Simulation summary

## (0001) surface of β-Si3N4 terminated by NH2 (6.0 nm⁻²) and NH (6.0 nm⁻²), etch step (*N)2(*NH)Hf(NH2) + HF(g) → (*N)2(*NH)HfF + NH3(g) (HF replacing NH2; Hf in place of the reacting Si atom; the site also has a dative bond to *NH), simulation box with 1.50 nm² in-plane area
r²SCAN+rVV10 results
remark: the saddle covers only a later part of the step; the saddle may be that of another motion
zero-point correction to the activation barrier (from the start of the path): -0.04 eV
ΔZPE (separated reactants → TS): 0.14 eV

## OH-terminated α-cristobalite SiO2(101) with 4.9 OH nm⁻² as single silanols, reaction O-Sn(NMe2)3* + H2S → O-Sn(NMe2)2(SH)* + HNMe2 (co-reactant's ligand exchange; following O-H* + Sn(NMe2)4 → O-Sn(NMe2)3* + HNMe2; the grafted Sn is bonded to one O of the surface), simulation box cross-sectional area: 1.63 nm2
r²SCAN+rVV10 results
zero-point correction to the activation barrier (from an intermediate): -0.01 eV
ΔZPE (separated reactants → transition state): 0.18 eV
ZPE contribution to the adsorption energy of the intact reactant: 0.08 eV
ZPE(separated products) − ZPE(separated reactants): 0.13 eV